DFT results

clean Ir(111), C atom (bonded to 3 C and Ru; one of 2 alike) of intact adsorbed Ru(EtCp)2, at a coverage of 0.98/nm²
functional: r2SCAN+rVV10
remark: partly dissociated, with a bond stretched by over 18%; at best metastable, as a reacted form is lower
shortest bond length C-C: 1.42 Å
longest bond length C-C: 1.50 Å
bond length C-Ru: 2.23 Å
height above the adsorbate-free surface's top heavy atom: 4.8 Å

surface-hydroxylated m-HfO2(-111) (2.3 OH_t and 2.3 OH_br per nm²), C atom (in C7H9Ru; bonded to 3 C and Ru) of the adsorbed product of the step O-H* + Ru(EtCp)2 → O-Ru(EtCp)* + EtCpH, at a coverage of 0.76/nm²
functional: r2SCAN+rVV10
remark: the product may have lower forms
shortest bond length C-C: 1.43 Å
longest bond length C-C: 1.50 Å
bond length C-Ru: 2.14 Å
height above the adsorbate-free surface's top heavy atom: 2.2 Å

clean NiSi(010) (Pnma setting, b the shortest axis), C atom (bonded to 2 C and F; one of 2 alike) of intact adsorbed hexafluorobutadiene, at a coverage of 0.89/nm²
functional: r2SCAN+rVV10
remark: the thin slab distorts; the surface is metastable, as it has a lower form; at best metastable, as a reacted form is lower
shortest bond length C-C: 1.34 Å
longest bond length C-C: 1.51 Å
bond length C-F: 1.34 Å
height above the adsorbate-free surface's top heavy atom: 2.5 Å

clean (10-10) surface of GaN, C atom (bonded to 2 C and N) of intact adsorbed aniline, at a coverage of 1.01/nm²
functional: r2SCAN+rVV10
shortest bond length C-C: 1.39 Å
longest bond length C-C: 1.40 Å
bond length C-N: 1.43 Å
height above the adsorbate-free surface's top heavy atom: 2.3 Å

bare amorphous InGaZnO4, C atom (bonded to 3 C and Ru; one of 2 alike) of intact adsorbed Ru(EtCp)2, coverage 0.86 per nm²
functional: r2SCAN+rVV10
remark: one small patch, and a learned potential made the glass; a bond of the surface opens
shortest bond length C-C: 1.42 Å
longest bond length C-C: 1.50 Å
bond length C-Ru: 2.20 Å
height above the adsorbate-free surface's top heavy atom: 2.5 Å

OH-terminated α-cristobalite SiO2(101) bearing 4.9 single Si–OH groups per square nanometer, C atom (in a molecule with no bond to the surface; bonded to 3 C and Hf; one of 2 alike) of intact adsorbed Hf(MeCp)2Me(OMe), at a coverage of 0.61/nm²
functional: r2SCAN+rVV10
shortest bond length C-C: 1.41 Å
longest bond length C-C: 1.49 Å
bond length C-Hf: 2.59 Å
height above the adsorbate-free surface's top heavy atom: 3.8 Å

Ru(0001) with a quarter monolayer of atomic oxygen adsorbed at hcp hollows in a (2×2) arrangement, C atom (in C7H9Ru; bonded to 3 C and Ru) of the adsorbed product of the step Ru(EtCp)2 → Ru(EtCp)* + EtCp*, at a coverage of 0.99/nm²
functional: r2SCAN+rVV10
remark: the product may have lower forms
shortest bond length C-C: 1.43 Å
longest bond length C-C: 1.50 Å
bond length C-Ru: 2.19 Å
height above the adsorbate-free surface's top heavy atom: 3.0 Å

clean (110) surface of RuAl, C atom (bonded to 3 C, and to Ru of the surface) of intact adsorbed Pt(MeCp)Me3, at a coverage of 1.00/nm²
functional: r2SCAN+rVV10
remark: partly dissociated, with a bond stretched by over 18%; at best metastable, as a reacted form is lower
shortest bond length C-C: 1.44 Å
longest bond length C-C: 1.50 Å
bond length C-Ru (to the surface): 2.25 Å
height above the adsorbate-free surface's top heavy atom: 2.3 Å